Simulation summary

When CuMn2(PO4)3 (#2) is calculated with r2SCAN+U and PBEsol+U, the static dielectric constant is 11.

We ran r2SCAN+SOC on hole transport in Sb3O4Cl (#13) and found that its Seebeck coefficient at 300 K (doping 1e+18 per cm³) is 700 μV/K, its Seebeck coefficient at 300 K (doping 1e+19 per cm³) is 502 μV/K, its Seebeck coefficient at 300 K (doping 1e+20 per cm³) is 304 μV/K and its Seebeck coefficient at 300 K (doping 1e+21 per cm³) is 113 μV/K.